DFT results

r2SCAN+rVV10 gives Ni₈Si₂As [C2/m] a ρ_calc of 8.25 g/cm³, an energy relative to competing phases of 53 meV atom⁻¹, a cohesive energy per atom of 5.07 eV/atom and a density of states at the Fermi energy of 0.58 per eV per atom.

r2SCAN gives MoGaGe [P3₂12] a ρ_calc of 8.77 g/cm³, an energy relative to competing phases of 20 meV atom⁻¹, a cohesive energy per atom of 4.25 eV/atom and a density of states at the Fermi energy of 0.62 per eV per atom.